Calculated properties

copper (Fm-3m), decohesion between adjacent (311) planes, interlayer spacing 1.08 Å at the cleavage plane / r2SCAN / tensile stress across the cleavage plane when rigidly opened by 0.15 Å 12.5 GPa / tensile stress across the cleavage plane when rigidly opened by 0.3 Å 19.2 GPa / tensile stress across the cleavage plane when rigidly opened by 0.45 Å 22.1 GPa / tensile stress across the cleavage plane when rigidly opened by 0.6 Å 22.8 GPa / tensile stress across the cleavage plane when rigidly opened by 0.8 Å 21.7 GPa / tensile stress across the cleavage plane when rigidly opened by 1.05 Å 18.8 GPa